PBEsol gives Si: the Si(001) surface with 1 Cl, 1 F and 2 H added, structure d94a53 an energy from the start of -2.53 eV.